Simulation summary

transition-state theory on HSE06-D3(BJ)//r2SCAN+rVV10 with a ωB97M-V cluster correction gives the reaction O-SiF3* + H2O → O-SiF2(OH)* + HF (co-reactant's ligand exchange; following O-H* + SiF4 → O-SiF3* + HF; the grafted Si is bonded to one O of the surface) on α-cristobalite SiO2(101) with a single-silanol surface concentration of 4.9 × 10¹⁴ cm⁻² (cell area 1.63 nm²) (remark: r2SCAN+rVV10 missed its lab check on barriers; a higher saddle may lie on the way) a log10 of the reaction rate per free site (s⁻¹) from the gas phase at 1 Torr and 100 °C of -1.7, a log10 of the reaction rate per free site (s⁻¹) from the gas phase at 1 Torr and 200 °C of -1.3, a log10 of the reaction rate per free site (s⁻¹) from the gas phase at 1 Torr and 300 °C of -1.0, a log10 of the reaction rate per free site (s⁻¹) from the gas phase at 1 Torr and 400 °C of -0.8, a base-10 log of the elementary-step rate constant, in s⁻¹, from the adsorbed initial state at 100 °C of 0.2 and a base-10 log of the elementary-step rate constant, in s⁻¹, from the adsorbed initial state at 200 °C of 2.5.